Ta2Mo5C3N4 (space group P-6m2), substitutional P impurity at the C site (next to 3 Mo and 3 Ta), 8.33% P
functional: r²SCAN+SOC
density of states N(E) averaged over approximately EF ± 0.4 eV: 0.405 states/eV per atom

Rh5Al (space group Cmmm), In substituting for Al, 1 in 6
functional: PBEsol
energy of substitution: 1.4 eV